freestanding HfO₂ membrane with (101) faces and 8 cation layers, derived from the tetragonal P42/nmc polymorph, indexed on a 3.6 × 3.6 × 5.2 Å cell, in-plane lattice relaxed, with areas as cut, bare
functional: one-shot HSE06 on r2SCAN+rVV10 orbitals and geometries
remark: not checked against measurements
energy of the crystal that it was cut from relative to the bulk monoclinic (P21/c) phase: 155.5 meV per cation

clean Cu(111) surface, O atom (bonded to H and C) of intact adsorbed ethylene glycol, coverage 1.14 per nm²
functional: RPBE ΔSCF on r2SCAN+rVV10 geometries
core-level O 1s binding energy (from the Fermi level, calibrated to one measured line): 532.55 eV

H-terminated Si(001)-(2×1) except at the reaction site, reaction SiHCl3(g) → SiHCl2* + Cl* (dissociative adsorption; SiHCl2 goes to the As atom and Cl to the Si atom) at the two atoms of one dimer (bare Si and bare As), 2.36 nm² cell
functional: r2SCAN+rVV10
length of the new Si-As bond in the product: 2.35 Å
length of the new Cl-Si bond in the product: 2.09 Å

gas-phase oxidative addition Ir(EtCp) + SiH2Cl2 → IrH(SiHCl2)(EtCp)
functional: ωB97X-D3(BJ)
Hirshfeld charge on the Ir in the product: -0.01 e

wurtzite Al₀.₆₇Sc₀.₃₃N with 8.33% B on the cation sublattice, (0001) film at +2% biaxial strain, one quasi-random Al28Sc16B4N48 cell
functional: r2SCAN+rVV10
remark: not checked against measurements
static permittivity perpendicular to c (at fixed strain): 10.39
static permittivity along c (at fixed strain): 17.77

Si₀.₅Ge₀.₅(100)-(2×1) with Cl-capped dimers (one Cl per dimer atom) and adsorbed RuO₄, coverage 0.82 per nm², intact
functional: r2SCAN+rVV10
remark: not checked against measurements; one random arrangement of the alloy; at best metastable, as a reacted form is lower in r2SCAN+rVV10; a bond of the surface opens
adsorption energy (negative if bound): -2.03 eV

attack of aqueous HO₂⁻ on the Si model cluster Si(SiH₃)₂(OH)-SiH₃ that splits the Si–Si bond while preserving the anion's O–O linkage, 3 further explicit waters, etchant at 1 mol/L, associative path
functional: ωB97M-V/SMD//B3LYP-D4
remark: this method missed its lab check
electronic energy of the product complex relative to the separated reactants: -143.6 kJ/mol

reaction Ru(cymene)(chd)* → Ru(cyclo[C(C(CH3)2)CHCHC(CH3)CHCH])(chd)* + H* on Ru(0001) precovered with 10.1 H per nm², 1.59 nm² cell, chd: 1,3-cyclohexadiene, cymene: p-cymene
functional: rev-vdW-DF2
remark: this method missed its lab check on clean surfaces' barriers; the search may have missed a lower arrangement of the layer; any barrier to entering the layer is left out
energy of the transition state relative to the gas-phase reactant: -1.09 eV